| Crystal | Space group | Functional | Remark | Bulk modulus B [GPa] |
|---|---|---|---|---|
| BaCaZnCd | F4̄3m | PET-OMat-S (machine-learned potential) | - | 23 |
| ordered Hg₀.₇₅Mg₀.₂₅Se | R3m | PBEsol | - | 50 |
| FeRu3 | C2/m | PBEsol | not the ground state | 257 |
| BaCdAgGe₂ | I4̄m2 | PBEsol | - | 61 |
| La2Te3 | R-3c | PET-MAD-S 1.6 (machine-learned potential) | - | 42 |
| Y2MnNi3Ge4 | C222 | PBEsol | - | 135 |
| Mn₃FeAg₂Al₆ | I4mm | PET-OMat-S (machine-learned potential) | - | 116 |
| ordered W₂.₅Mo₀.₅Si | P4̄m2 | PET-MAD-S 1.6 (machine-learned potential) | - | 246 |